Simulation summary

anatase-type O2Zr by PBEsol → lowest optical phonon at the zone centre (negative if imaginary) 125.8 cm⁻¹, mean electronic relative permittivity 4.476, long-wavelength refractive index (mean over directions) 2.116, birefringence (extraordinary less ordinary index) -0.048; vs lab value: O2Zr (baddeleyite, P21/c): size of the birefringence = 0.07 (greatest minus least index); O2Zr (phase not stated): electronic permittivity = 4.8 (refractive index squared), refractive index = 2.19 (average index)
Pt2RhTe6 [C2/m] by PET-OMAD-S (machine-learned potential) → lowest optical phonon at the zone centre (negative if imaginary) 49.95 cm⁻¹